Simulation summary

compound; space group; theory; energy of formation [eV/atom]
Si2O7B2; C2; DFT-r2SCAN; -2.77
Ta4TiB10; Cmmm; DFT-r2SCAN; -0.79